Simulation summary

Compound & Case & Method & Remark & ¹⁷O quadrupole coupling C_Q (eQV_zz/h) [MHz] & Quadrupolar asymmetry \\
\hline
low-density amorphous structure of InGaZnO$_4$ at 5.24 grams per cubic centimetre & O atom (bonded to 1 In, 1 Ga and 1 Zn; 2.77 Å from the defect) at interstitial H (charge -1; as a hydroxyl; nearest metals Zn at 2.4 Å, In at 2.6 Å, In at 3.0 Å, Ga at 3.2 Å and Ga at 3.2 Å) & r²SCAN & such values missed their lab check; a learned potential made the glass; metals trap two of the electrons, and in HSE06 such forms are almost never as stable as charge +1; includes a lasting rearrangement of the glass & 5.10 & 0.20 \\